Simulation summary

[LDA on r2SCAN+rVV10 geometries] freestanding Hf0.5Zr0.5O2 membrane with (-111) faces and 6 cation layers, derived from the monoclinic P21/c polymorph, Hf and Zr in alternate planes, with 2 H2O taken up on each face, doped with 2 Gd for Hf and 1 O vacancy per 44 Å² cell, dopants in the second cation layer at the face with the higher vacuum level before doping (remark: the same calculation in r2SCAN+rVV10 missed its lab check): E_seg vs. mid-film position (negative = favourable) = -0.277 eV per Gd